Computed values

We ran r2SCAN meta-GGA on the (11-20) surface of Co3Al4 (R3m) (4.1 Å film) (remark: doubtful) and found that its surface formation energy is 1.60 J m-2.
We ran DFT (PBEsol) on a neutral vacancy on the hydrogen sublattice in hexagonal SrHOI (P6_3mc) (32 atoms per supercell) and found that its total magnetic moment per cell is 0.962 Bohr magnetons and its maximum spin magnetic moment on a single atom is 0.553 Bohr magnetons.
When monoclinic Sc3In2Al3N8 (P2/m) is calculated with HSE06 hybrid DFT, the calculated largest energy gap near the Fermi level is 2.693 eV and the calculated occupied-unoccupied gap is 2.693 eV.
We ran r2SCAN meta-GGA on the (110) surface of AgAl (P4/mmm) (10.1 Å film) and found that its surface formation energy is 1.04 J m-2.
We ran HSE06 hybrid DFT on an oxygen substitutional on fluorine in rhombohedral CaNiF6 (R-3) (sublattice concentration 1/24) and found that its cell parameter a is 5.233 Å, its c lattice constant is 13.95 Å, its mean nearest-neighbor distance dNN of the dopant site is 1.767 Å and its relative change in volume per atom is 0.174 %.
We ran DFT-LDA on a neutral vacancy on the platinum sublattice (site 2 of 5) in triclinic Pt5Se9Te (P1) (30-site supercell, all Δμ = 0 relative to the elemental phases) (remark: doubtful: it includes the strain energy of another functional's geometry) and found that its energy of formation is 2.86 eV.
When the (100) orthorhombic LaPtGa2Al surface (Imm2) (17.0 Å thin film) is calculated with BEEF-vdW, the density of electronic states g(E) within roughly 0.2 eV on either side of the Fermi level is 0.601 states/eV per atom.
When the (010) monoclinic Nb2CoSi2 surface (C2/m) (5.5 Å thin film) is calculated with HSE06 hybrid DFT, the density of electronic states g(E) within roughly 0.2 eV on either side of the Fermi level is 0.542 states/eV per atom.
We ran HSE06 hybrid DFT on the (010) orthorhombic SrN6 surface (Fddd) (5.7 Å thin film) and found that its calculated direct band gap is 5.325 eV.
When Ga substituting for Si (5-fold site) in La2VIr4Si3 (P-4m2) (1 in 9) is calculated with r2SCAN meta-GGA, the cell parameter a is 4.183 Å, the c lattice constant is 10.21 Å, the average bond length at the dopant site (5 nearest neighbors) is 2.534 Å and the relative change in volume per atom is 0.737 %.
When the (110) tetragonal Hf2Zr2TiN5 surface (I4mm) (9.0 Å thin film) is calculated with r2SCAN meta-GGA, the mean nearest-neighbour distance is 2.147 Å, the separation of the film's two opposite outermost atomic planes is 7.003 Å and the min. internuclear distance is 2.006 Å.
We ran DFT (PBEsol) on tetragonal Ba2In5Al3 (P-4m2) and found that its density of electronic states g(E) within roughly 0.4 eV on either side of the Fermi level is 0.297 states/eV per atom.
When monoclinic TaPt2Se2S3Te (Cm) is calculated with rev-vdW-DF2, the average volume per atom is 21.2 A^3/atom.
We ran DFT (PBEsol) on monoclinic Mg2TaN3 (C2/m) and found that its lowest optical phonon frequency at Γ (imaginary shown as negative) is 51.79 1/cm.
When the (110) tetragonal Pd4In3Al surface (P4/mmm) (11.1 Å thin film) is calculated with SOGGA, the calculated energy band gap is 0.00 eV.
When an iridium substitutional on cobalt in tetragonal SrCo2PAs (I4mm) (sublattice concentration 1/10) is calculated with DFT (PBEsol), the cell parameter a is 3.804 Å, the c lattice constant is 11.65 Å, the average bond length at the dopant site (4 nearest neighbors) is 2.356 Å and the relative change in volume per atom is 1.442 %.
When a neutral silver-on-palladium antisite defect (13-fold site) in hexagonal Pd6Ag2Ge (P-62m) (27-site supercell, all Δμ = 0 relative to the elemental phases) is calculated with PET-OMat-S (machine-learned potential), the energy of formation is -0.02 eV.
We ran mBEEF on the (11-20) rhombohedral KIrS2 surface (R-3m) (3.7 Å thin film) (remark: doubtful: it includes the strain energy of another functional's geometry) and found that its surface formation energy is 0.61 J m-2.
We ran HSE06 hybrid DFT on tetragonal Pt3Pd2 (I4/mmm) and found that its density of electronic states g(E) within roughly 0.2 eV on either side of the Fermi level is 1.245 states/eV per atom.
When a neutral Sr vacancy in SrAgCuGe2 (I-4m2) (25-atom cell, from the pure elements) is calculated with optB86b-vdW (remark: doubtful: it includes the strain energy of another functional's geometry), the energy of formation is 3.89 eV.
We ran r2SCAN meta-GGA on orthorhombic Mo2Ir3Co3 (Amm2) and found that its average volume per atom is 13.3 A^3/atom.
We ran r²SCAN+rVV10 on the (010) monoclinic Ni3AgSn2Bi surface (Cm) (4.2 Å thin film) and found that its calculated energy band gap is 0.00 eV.
We ran r²SCAN+rVV10 on rhombohedral PtNi2Te3S3 (R3) and found that its density of electronic states g(E) within roughly 0.4 eV on either side of the Fermi level is 0.410 states/eV per atom.
We ran HSE06 hybrid DFT on CsZnBr3 (C2/m) and found that its cell parameter a is 12.75 Å, its b is 10.29 Å, its c lattice constant is 5.887 Å, its volumetric mass density is 3.769 g/cm³, its mean nearest-neighbour distance is 2.673 Å and its cell angle beta (conventional cell) is 91.75 °.